| Formula | Space group | Case | Theory | Result |
|---|---|---|---|---|
| ZnIn2O4 | - | sheet | DFT (PBEsol) | mean NN distance 2.040 Å; out-of-plane distance between the outermost atoms 7.194 Å; lattice parameter a 3.353 Å; average O-site bond length (first coordination sphere) 2.053 Å |
| NbHfGa6 | C2/m | on the lattice of NbVGa6 | DFT (PBEsol) | mean NN distance 2.635 Å; avg. NN distance at the Hf site (12 neighbors) 2.790 Å |
| SnPtSe4 | - | nanosheet, on the lattice of SnPtS4 | DFT (PBE) | mean NN distance 2.541 Å; out-of-plane distance between the outermost atoms 3.164 Å; avg. NN distance at the Se site (3 neighbors) 2.595 Å |
| CrMoRu6 | Pmm2 | on the lattice of CrMoNi6 | DFT (PBE) | mean NN distance 2.484 Å; avg. NN distance at the Ru site (12 neighbors) 2.536 Å |
| tetragonal Ge5OSe4 | I4/mmm | on the lattice of Sn5OSe4 | DFT (PBEsol) | mean NN distance 2.408 Å; average Ge-site bond length (first coordination sphere) 2.801 Å |
| hexagonal LaCo5 | P6/mmm | on the lattice of LaPt5 | DFT (PBEsol) | mean NN distance 2.750 Å; average Co-site bond length (first coordination sphere) 2.682 Å |
| monoclinic Pt3NiSi4 | P21/m | +2.4% shear strain between [100] and [010] | DFT (PBEsol) | mean NN distance 2.362 Å; min. Ni–1NN distance 2.285 Å; largest Ni–ligand distance in the first coordination shell 2.490 Å |
| orthorhombic Ba3HfZr2O9 | Cmmm | +1.2% shear strain between [100] and [001] | DFT (PBEsol) | mean NN distance 2.257 Å; min. Hf–1NN distance 2.079 Å; largest Hf–ligand distance in the first coordination shell 2.088 Å |